{"compound": "α-quartz silicon dioxide", "space_group": "P3_221", "system": "native O interstitial next to a native O interstitial (O_i–O_i), lowest-energy structure taken separately for each charge", "method": "HSEsol", "remark": "not checked against measurements", "(−1/0) charge transition level above the VBM [eV]": 4.19}
{"compound": "a-InGaZnO4 cooled at a rate of 3 × 10¹² K/s", "system": "O atom (bonded to 1 In, 1 Ga and 1 Zn at 1.80 to 2.06 Å), defect-free, melt-quenched sample 5", "method": "r2SCAN", "remark": "such values missed their lab check; a learned potential made the glass", "oxygen-17 quadrupolar coupling C_Q [MHz]": 4.53, "quadrupole asymmetry parameter η": 0.65}